First-principles data

Q: What does LDA give for C substituting for Ge (site 4 of 5) in Sn2Si3Ge5 [R3m] (5% C)?
A: The calculated E_gap (HOMO-LUMO) is 0.021 eV.

Task: estimate the HSEsol result for the (100) surface plane of YSc2In2N5 (yttrium scandium indium nitride) [C2/m] (14.0 Å slab) (remark: doubtful: the gap is so narrow that the bands may be crossed or inverted).
Answer: calculated lowest direct bandgap 0.511 eV

Q: What does SevenNet-0 (machine-learned potential) give for ordered Sn0.4Ge0.6Se0.4Te0.6 [Cm] (remark: without LO-TO splitting)?
A: The highest phonon wavenumber at q = 0 (without LO–TO splitting) is 168 1/cm.

Q: What does PET-OMat-S (machine-learned potential) give for a gallium atom occupying an indium lattice site in intermetallic Ni3InBi [P-6m2] (1 out of 6)?
A: The energy of substitution is -0.02 eV.

Q: What does PET-OMAD-S (machine-learned potential) give for ordered MgCl1.5Br0.5 [P-6m2]?
A: The K_0 is 36 GPa.

Task: estimate the PBE result for a neutral B interstitial in PdCrO2 [C2/m] (32-atom cell).
Answer: D(E) averaged from about 0.4 eV below to about 0.4 eV above E_F 0.313 states/eV per atom, net μ_spin per cell 0.017 μB and maximum site-projected spin moment 2.390 μB

Task: estimate the HSE06@PBE result for a neutral Te-on-Se antisite (next to 3 Cd and 1 Zn) in Cd3ZnSe2Te2 [P3m1] (32-atom cell).
Answer: calculated maximum gap around the Fermi energy 0.783 eV and calculated E_gap (HOMO-LUMO) 0.783 eV

Task: estimate the PET-OMAD-S (machine-learned potential) result for the (101) surface plane of IrCoSi4 (iridium cobalt silicide) [P4/mmm] (9.6 Å slab) (remark: doubtful: the cell's symmetry or starting geometry may have kept it from a lower structure).
Answer: specific surface energy 1.32 J/m^2

Task: estimate the HSEsol result for Sc5InN6 (scandium indium nitride) [P2/m].
Answer: calculated maximum gap around the Fermi energy 1.513 eV and calculated E_gap (HOMO-LUMO) 1.513 eV

Q: What does PBE give for an antimony atom occupying a tin lattice site in shandite-type Co3InSnS2 (1 out of 4)?
A: The energy of substitution is 0.34 eV.

Q: What does r²SCAN give for a sheet of PbSnO2 [P4mm] (2 layers)?
A: The calculated electronic band gap is 1.34 eV.

Q: What does MS2 give for ordered SrHf0.5Ti0.5O3 [I4/m] (remark: doubtful: it includes the strain energy of another functional's geometry)?
A: The ΔH_f is -3.46 eV/atom.

Task: estimate the LDA result for the (010) surface plane of CoNiSi2 (cobalt nickel silicide) [Pmn21] (5.1 Å slab).
Answer: D(E) averaged from about 0.2 eV below to about 0.2 eV above E_F 0.904 states/eV per atom

Task: estimate the SevenNet-0 (machine-learned potential) result for ordered Na0.5Li0.5ScF4 [P2/m].
Answer: Debye temperature from elastic constants 328.6 K

Task: estimate the PBE result for a neutral titanium vacancy defect (site 2 of 3) in Ti3Mo3Al2C4 (titanium molybdenum aluminum carbide) [P3m1] (simulation box of 48 atoms).
Answer: D(E) averaged from about 0.4 eV below to about 0.4 eV above E_F 0.407 states/eV per atom

Q: What does r²SCAN give for a zinc atom occupying a lithium lattice site in LiInO2 (lithium indium oxide) [I41/amd] (1 out of 8)?
A: The a is 4.382 angstrom, the c is 9.225 angstrom, the mean distance between the dopant and its 4 nearest neighbours is 2.136 angstrom and the volume change per atom is 1.631 %.

Task: estimate the HSE03 result for Sc3GaO6 [R-3].
Answer: calculated electronic band gap 5.86 eV

Q: What does PBEsol give for a neutral Te vacancy (site 3 of 3) in Zn2STe [P3m1] (36-atom cell, from the pure elements)?
A: The energy of formation is 2.41 eV.

Q: What does PET-OMat-S+D3(BJ) (machine-learned potential) give for ordered Hf0.5Zr0.5S1.5Se0.5 [Cm]?
A: The minimum optical phonon frequency ω_min at the Γ point (imaginary modes negative) is 60.88 1/cm.

Task: estimate the LDA result for Ta4NbVN6 (tantalum niobium vanadium nitride) [P3].
Answer: D(E) averaged from about 0.4 eV below to about 0.4 eV above E_F 0.189 states/eV per atom and alloy formation enthalpy from the P-6 parent compounds Ta5VN6 and Nb5VN6 -3.392 meV atom⁻¹

Q: What does HSE06@PBE give for Zn3SeTe2(11-20) surface [P3m1] (6.4 Å slab)?
A: The electron affinity (EA) is 3.40 eV.

Task: estimate the PBE result for the (11-20) surface plane of PdPtF6 (palladium platinum fluoride) [R-3] (13.2 Å slab).
Answer: D(E) averaged from about 0.2 eV below to about 0.2 eV above E_F 0.811 states/eV per atom

Q: What does PBE+D3(BJ) give for a germanium atom occupying a gallium lattice site (next to 1 Ga and 3 S) in ordered In0.25Ga0.75Se0.5S0.5 [P3m1] (8.33% Ge doping) (remark: doubtful: the moment doesn't fit the electron count, so bands are partly filled on this k-mesh)?
A: The net μ_spin per cell is 0.684 μB and the maximum site-projected spin moment is 0.087 μB.

Q: What does PBE give for Pd substituting for Ru in RuCo3GeSi3 [R3] (1 in 4)?
A: The energy of substitution is 0.38 eV.